Calculated properties

We ran r2SCAN on rhombohedral Mo4Nb2Ti (space group #160) and found that its heat of formation is 0.28 eV per atom.
We ran PBEsol on MnAg8Cu2 (space group C2/m) and found that its heat of formation is 0.12 eV per atom.